With DFT (r2SCAN), we obtain for MoCo5 (P-62m) (remark: doubtful) a lattice constant a of 4.374 Å and a lattice constant c of 4.100 Å.
With DFT (r2SCAN), we obtain for $\mathrm{B_{S}}$ in B1 scandium monosulfide (6.25% B) a lattice constant a of 5.200 Å, a mean distance from the doped site to its 6 nearest neighbours of 2.397 Å and a change in volume per atom of -0.482 %.
Calculations on Fe1 Zr3 (P4/mmm, No. 123) with DFT-PBEsol yield a lattice constant a of 3.191 Å and a lattice constant c of 7.332 Å.
With hybrid DFT (HSE06), we obtain for As1 Ga3 N1 P1 (Imm2, No. 44) a lattice constant a of 3.700 Å, a lattice constant b of 3.700 Å, a lattice constant c of 15.49 Å, a density of 5.155 g/cm³, a mean distance to the nearest neighbour of 2.213 Å and a shortest distance between two atoms of 2.086 Å.